First-principles data

Compound  Case  Theory  Remark  net per-cycle Mo growth at 100 °C [atoms/nm²]  net per-cycle Mo growth at 200 °C [atoms/nm²]  net per-cycle Mo growth at 300 °C [atoms/nm²]  net per-cycle Mo growth at 400 °C [atoms/nm²]
thermal Mo ALD (Mo(N(CH$_{3}$)$_{2}$)4 + H$_{2}$O$_{2}$) on Mo(110)  doses: 10 Pa for 2 s then 100 Pa for 10 s, with 5 s purges  a mean-field microkinetic model on r2SCAN+rVV10//rev-vdW-DF2 (worse than guessing on published processes)  this model missed its lab check; the model has no sink for the precursor's carbon, so any that stays limits growth; saturation is unsure, as dense layers rebuild the surface; no growth of Mo, with solid MoO2 favoured; that may be false, as this functional puts deposition too far uphill  0.00  0.00  0.00  0.00